Computed values

Task: estimate the phonons alone in r2SCAN, at 300 K result for thorium zinc germanide (ThZnGe) (P6_3/mmc).
Answer: electron λ_mfp (300 K, r2SCAN) 15.9 nm

Q: What does HSE06+D3 give for indium selenide iodide (R3m)?
A: The total magnetic moment per atom is 0.00 μ_B/atom.

Q: What does DFT (r2SCAN) give for PrTiN2 (Pmmn) (remark: 4f moments left out)?
A: The total magnetic moment per atom is 0.00 μ_B/atom.

Task: estimate the DFT (r2SCAN) result for CsSbS2 (C2/c).
Answer: total magnetic moment per atom 0.00 μ_B/atom

Task: estimate the isotropic Eliashberg theory in r2SCAN result for TiReTc2 intermetallic (Fm-3m).
Answer: r2SCAN-based critical temperature within the isotropic Migdal–Eliashberg formalism 7.6 K

Task: estimate the an independent-particle absorption spectrum (r2SCAN+D4, shifted to HSE06's gap) result for antimony sulfochloride (Pm) (remark: by direct transitions alone, 0.21 eV above the indirect gap).
Answer: optical absorption edge taken at α = 1 μm⁻¹ 2.87 eV

Task: estimate the r2SCAN+rVV10 result for NaYCl4 (P2/c).
Answer: highest Γ-point phonon frequency without LO–TO splitting 305 cm-1, phonon frequency ω of the strongest Raman-active mode with 120 < ω < 400 cm⁻¹ 305 cm-1, Raman scattering efficiency of the strongest peak in the 120–400 cm⁻¹ range 26.4 10⁻⁹ per cm and steradian, total Raman scattering efficiency in the 120–400 cm⁻¹ range (excluding LO modes) 90.5 10⁻⁹ per cm and steradian and area of the dominant Raman band in the 120–400 cm⁻¹ window normalised to the whole-spectrum area 14 %

Task: estimate the DFT (r2SCAN) result for Ti2TaSb (Fm-3m).
Answer: formation energy per atom -0.23 eV/atom

Task: estimate the r2SCAN+rVV10 result for caesium metaarsenite (C2/m).
Answer: mass per unit volume 4.04 g/cm³, signed distance to the hull of all other phases (positive above) 53 meV per atom and cohesive energy Ec 4.00 eV/atom

Task: estimate the r2SCAN+rVV10 result for CaYN2H (R3m).
Answer: cell volume per atom 12.4 A^3/atom

Q: What does DFT (r2SCAN) give for barium carbide (BaC6) (R-3m)?
A: The total magnetic moment per atom is 0.00 μ_B/atom.

Q: What does r2SCAN+rVV10 give for barium magnesium bromide (Ba2MgBr6) (P-62m)?
A: The total magnetic moment per atom is 0.00 μ_B/atom.

Task: estimate the r2SCAN+U result for Na2NiO3 (C2/m).
Answer: total magnetic moment per atom 0.00 μ_B/atom

Task: estimate the DFT (r2SCAN) result for hafnium platinum germanide (HfPtGe) (Pnma).
Answer: mass per unit volume 14.71 g/cm³, signed distance to the hull of all other phases (positive above) 108 meV per atom, cohesive energy Ec 6.27 eV/atom and electronic density of states at the Fermi level N(EF) 0.05 per eV per atom

Task: estimate the DFT (r2SCAN) result for L12 Pt3Zn (Pm-3m).
Answer: solar-weighted absorptance of a planar surface 31 %, localised surface plasmon Q factor (−ε1/ε2) for 300 nm light 0.64, reflectivity at 300 nm 57 % and visible light transmittance of a film 10 nm thick 15 %

Task: estimate the DFT (r2SCAN) result for yttrium rhenium boride (YReB2) (Pnma).
Answer: mass per unit volume 9.75 g/cm³, signed distance to the hull of all other phases (positive above) -10 meV per atom, cohesive energy Ec 6.59 eV/atom and electronic density of states at the Fermi level N(EF) 0.12 per eV per atom

Task: estimate the DFT (r2SCAN) result for LiNiRuGe (P4/nmm).
Answer: rms Fermi velocity 4.62 10⁵ m/s and ωp,max/ωp,min 1.41

Q: What does r2SCAN+D4 give for Bi3SI7 (P3m1)?
A: The mass per unit volume is 5.71 g/cm³ and the signed distance to the hull of all other phases (positive above) is 14 meV per atom.

Task: estimate the self-consistent phonons (a learned potential corrected by r2SCAN, on DFT's structure as the potential relaxed it when warm) result for magnesium bismuth antimonide (Mg3BiSb) (P3m1) (temperature: 600).
Answer: SCPH lowest static phonon frequency of the superlattice at 600 K with an interatomic potential corrected to the r2SCAN level 15 cm-1, lowest static phonon frequency among unit-cell-doubling modes at 600 K from SCPH using an r²SCAN-corrected interatomic potential 19 cm-1, lowest static optical phonon frequency at Γ (SCPH, r²SCAN-corrected potential, 600 K) 59 cm-1, lowest optical phonon frequency at q = 0 in the static limit, if the mode is polar, at 600 K from SCPH with a machine-learned potential corrected to r2SCAN 59 cm-1, anharmonicity score σ^A at 600 K from SCPH using an r2SCAN-corrected MLIP 0.42 and volume at 600 K from SCPH with an r2SCAN-corrected machine-learned potential 28.01 A^3/atom

Task: estimate the hybrid DFT (HSE06) result for lithium copper oxide (LiCuO) (Cmme).
Answer: computed minimum direct band gap 2.78 eV, mass per unit volume 4.65 g/cm³ and signed distance to the hull of all other phases (positive above) 61 meV per atom

Q: What does an independent-particle absorption spectrum (r2SCAN+rVV10, shifted to HSE06's gap) give for ScInOCl2 (Cmcm)?
A: The Δn(589 nm) is 0.112, the n(589 nm) is 2.20 and the computed blueshift of the optical absorption onset from the electronic band gap is 0.01 eV.

Task: estimate the r2SCAN+rVV10, from the Fermi surface result for InTa2S4 (P3m1).
Answer: directionally averaged Drude plasma energy 3.80 eV

Q: What does DFT (r2SCAN) give for cesium zinc scandium selenide (CsZnScSe3) (Cmcm)?
A: The electron effective mass is 1.10 m_e.

Task: estimate the PBEsol with the coupling to phonons result for TcIr7 intermetallic (Fm-3m).
Answer: Sommerfeld constant γ 24.75 mJ/(mol K²)

Task: estimate the DFT (r2SCAN) result for Li3Ba4Ge3As2 (Pmm2).
Answer: mass per unit volume 4.69 g/cm³, signed distance to the hull of all other phases (positive above) 68 meV per atom, cohesive energy Ec 3.38 eV/atom and electronic density of states at the Fermi level N(EF) 0.23 per eV per atom

Task: estimate the optB86b-vdW result for RuOsO2Br4 (C2/m).
Answer: mass per unit volume 6.42 g/cm³ and electronic density of states at the Fermi level N(EF) 0.253 per eV per atom

Q: What does r2SCAN+rVV10 give for lithium gallium germanide (LiGa2Ge2) (P3m1)?
A: The mass per unit volume is 5.02 g/cm³, the cohesive energy Ec is 3.30 eV/atom and the electronic density of states at the Fermi level N(EF) is 0.316 per eV per atom.

Task: estimate the DFT (r2SCAN) result for WMo2Te2O15 (P1).
Answer: mass per unit volume 5.89 g/cm³, signed distance to the hull of all other phases (positive above) 49 meV per atom and cohesive energy Ec 4.93 eV/atom

Q: What does r2SCAN+rVV10 give for LiHoS2 (R-3m)?
A: The effective hole mass mh* along the direction of largest mass is 2.21 m_e, the m*_DOS,h is 2.57 m_e, the VB1–VB2 splitting at the VBM is 0.22 eV and the smallest separation ΔE_min to the next band for near-edge hole states is 0.06 eV.

Task: estimate the r2SCAN with independent particles and HSE06's gap, at 589 nm result for Sr2TiO3(TeO3) (R3).
Answer: birefringence Δn at 589 nm for a photon energy below the direct gap 0.170 and n at 589 nm (for ħω < direct Eg) 2.18

Task: estimate the r2SCAN+rVV10 result for BaSrNCl (P2_1/m) (remark: without LO-TO splitting).
Answer: ω_max(Γ) 393 cm-1

Q: What does DFT (r2SCAN) give for Na3TiPt2 intermetallic (P4/mmm)?
A: The total magnetic moment per atom is 0.00 μ_B/atom.